DFT results

alpha-Ga$_2$O$_3$, zinc substitutional on gallium, defect conc. 1E20/cm3, q = +1, 2 unpaired e⁻, directional avg., excl. free-carrier scattering by HSE06 (partly with r²SCAN force constants) + T-matrix and Boltzmann transport (remark: the same calculation in r2SCAN missed its lab check on dopants that give free carriers; the defect's scattering is probably a little low; leaves out scattering by the defect's spin or reorientation; the change in the bonds probably reaches beyond the atoms calculated) -> κ$_{lat}$ at room temperature with the defect modeled as a pure force-constant perturbation 12.5 W/(m·K)
α-Al$_2$O$_3$, arsenic substitutional on oxygen, neutral defect, S = 1/2, directionally averaged by PBEsol (partly with r²SCAN force constants) + T-matrix and Boltzmann transport (remark: the same calculation in r2SCAN missed its lab check; leaves out scattering by the defect's spin or reorientation) -> κ$_L$ at room temperature with 1 × 10¹⁷ defects/cm³ 36.4 W/(m·K), k$_L$ (300 K, defect conc. 1e18 cm⁻³) 36.2 W/(m·K), lattice thermal conductivity κ$_l$ (300 K, 1e19 defects/cm³) 34.0 W/(m·K), κ$_L$ at room temperature with 1 × 10²⁰ defects/cm³ 24.2 W/(m·K), κ$_L$ at room temperature with 1 × 10²¹ defects/cm³ 10.9 W/(m·K)
zincblende ZnSe in F$\bar{4}$3m, Se vacancy, +2 charge state, 1 × 10²⁰ defects per cm³, excluding phonon scattering by free carriers by PBEsol (partly with r²SCAN force constants) + T-matrix and Boltzmann transport (remark: the same calculation in r2SCAN missed its lab check on dopants that give free carriers; the defect's scattering is probably a little low; a lower structure may have been missed; this charge state may not be the stable one) -> LTC at room temperature with a 20 nm boundary MFP 2.75 W/(m·K), LTC at room temperature with a 100 nm boundary MFP 4.51 W/(m·K), LTC at room temperature with a 1000 nm boundary MFP 6.83 W/(m·K)